Simulation summary

AlGa3N3P3Sc2 (Cm)
functional: PBEsol
energy of mixing ΔE_mix (reference states: Ga3Sc2AlN6 and Ga3Sc2AlP6, both in space group P31m): -38.72 meV/atom
hole conductivity effective mass (directional harmonic mean): 0.452 m0